{"compound": "monoclinic HfO₂", "space_group": "P2₁/c", "system": "S substitutional on O complexed with a S substitutional on O (S_O–S_O), charge-state-specific ground-state geometry", "method": "HSE", "remark": "not checked against measurements", "acceptor level (-/0) above E_v [eV]": 5.48, "pressure dependence of the (0/-1) level above E_V, d(E_T − E_V)/dP [meV/GPa]": 21, "pressure coefficient of the energy separation from the (0/-1) level up to the CBM [meV/GPa]": -20}
{"compound": "missing O atom with F added, near the boundary of amorphous Hf₀.₅Zr₀.₅O₂ on amorphous SiO₂", "system": "z = 1.2 Å into amorphous Hf₀.₅Zr₀.₅O₂, with z = 0 at interface 1", "method": "HISS", "remark": "one site in one model; a nearby site is lower; a lower state of another sort isn't counted; a lower structure may be missing; not checked against measurements", "E_b(F) at E_F = E_V of a-Hf₀.₅Zr₀.₅O₂ (vs. free F atom, E_b > 0 means bound) [eV]": 2.38, "F binding energy with E_F at midgap of a-Hf₀.₅Zr₀.₅O₂ (free-atom reference, positive = bound) [eV]": 5.43}
{"compound": "amorphous SiC:H with a hydrogen content of 42 at.% (simulation cell Si₄₀C₄₄H₆₀)", "system": "reaction Si-C + HCl → Si-Cl + H-C of one molecule with one Si-C bond, site: one bond selected for low TS energy, length: 1.9 Å, attacked Si neighbours: 4 C, leaving C neighbours: 4 Si, angles to the bond at C: 84°, 104°, 136°", "method": "transition-state theory on r²SCAN+rVV10", "remark": "not checked against measurements; the glass is a bond-switching model; may be several orders of magnitude too high; the highest of 2 saddles; rough, as the saddle's unstable mode wasn't resolved; no tunnelling or back reaction", "decadic logarithm of the rate coefficient in s⁻¹ for a molecule in the site neighbouring the bond at 25 °C": 0.4, "log10 of the rate in s⁻¹, normalized per bond, at the equilibrium gas loading for 1 bar and 25 °C": -4.1}
{"compound": "zinc blende ZnS", "space_group": "F4̄3m", "system": "P substitutional on S (P_S), total magnetization (μB): 0 for q = +1, 1 for q = 0", "method": "HISS", "remark": "this method missed its lab check", "donor level (0/+) above E_v [eV]": 0.77, "donor level (0/+) below E_c [eV]": 3.15}
{"compound": "hydroxylated monoclinic-phase ZrO₂(1̄11) at 4.5 bridging OH per nm²", "system": "reaction O-Zr(OMe)3* + H2O → O-Zr(OH)(OMe)2* + MeOH (co-reactant's ligand exchange; following O-H* + Zr(OMe)4 → O-Zr(OMe)3* + MeOH; the grafted Zr is bonded to two O of the surface), computational cell spanning 1.33 nm^2", "method": "r²SCAN+rVV10", "highest occupied level of the slab relative to the vacuum level before the reaction [eV]": -6.11, "lowest unoccupied energy level of the starting slab with respect to vacuum [eV]": -1.67, "outward dipole moment of the cell at the transition state relative to the unreacted surface [e Å]": 0.02}
{"compound": "InP (F-43m) with a substitutional yttrium concentration of 1.2×10²¹ cm⁻³ (6.25% of the indium sublattice)", "system": "periodic doping, neutral charge state, lattice vectors held at pristine r2SCAN+rVV10 values, SOC off", "method": "TASK on r²SCAN geometries", "remark": "not checked against measurements", "scattering potential of the dopant for conduction electrons (product of cell volume and r.m.s. matrix element, wave vector change 1.07 Å⁻¹, 0.81 eV from the band edge) [eV Å³]": 72}
{"compound": "Ge", "space_group": "Fd3̄m", "system": "ordered alloy with Se substituting for 1 of 16 Ge atoms, charge-neutral Ge₁₅Se cell with F4̄3m symmetry, sheared on the (111) plane in the [112̄] direction, remaining stresses relaxed to zero", "method": "r²SCAN", "interatomic distance of the Ge-Ge neighbours stretched most by the load at 17.5% strain in shear [Å]": 2.512, "interatomic distance of the Ge-Ge neighbours stretched most by the load at 21% strain in shear [Å]": 2.525, "interatomic distance of the Ge-Ge neighbours stretched most by the load at 24.5% strain in shear [Å]": 2.535, "interatomic distance of the Ge-Ge neighbours stretched most by the load at 28% strain in shear [Å]": 2.543, "interatomic distance of the Ge-Ge neighbours stretched most by the load at 31.5% strain in shear [Å]": 2.552, "interatomic distance of the Ge-Ge neighbours stretched most by the load at 35% strain in shear [Å]": 2.562}
{"compound": "gaseous TiCl(OMe)3", "system": "name: chlorotrimethoxotitanium", "method": "binary-encounter-Bethe (BEB) theory on G0W0 levels//ωB97X-D3(BJ)", "remark": "not checked against measurements", "total cross section for ionization by electron impact at 12 eV [Å²]": 0.538, "total cross section for ionization by electron impact at 15 eV [Å²]": 2.74, "total cross section for ionization by electron impact at 20 eV [Å²]": 7.26, "total cross section for ionization by electron impact at 30 eV [Å²]": 14.0, "total cross section for ionization by electron impact at 50 eV [Å²]": 19.8, "total cross section for ionization by electron impact at 70 eV [Å²]": 21.4}